DFT results

## orthorhombic NaBC4O8 [#63]
r²SCAN results
elastic tensor component C44: 17.7 GPa
elastic tensor component C55: 3.9 GPa
elastic tensor component C66: 9.0 GPa

## C15H18N2O4 [P-1]
r2SCAN+rVV10 results
formation energy from the elements: -0.2 eV atom⁻¹